First-principles data

calcite-type GaBO3 in R-3c
functional: GGA-PBEsol
remark: without LO-TO splitting
highest Γ-point phonon frequency: 1236 1/cm

YNbO₄ in P4̄m2
functional: SevenNet-l3i5 (machine-learned potential)
remark: without LO-TO splitting
highest Γ-point phonon frequency: 635 1/cm
experimental value: YNbO4 (M fergusonite (monoclinic), C2/c): highest zone-centre phonon = 832 cm⁻¹ (Raman-active modes only, Raman spectroscopy)